Computed values

[r²SCAN+U+rVV10] Mo2O5 (Pmmn, #59): electron band mass = 0.78 m_e
[r²SCAN+rVV10] Ba3NpS6 (R-3c, #167): electron band mass = 3.20 m_e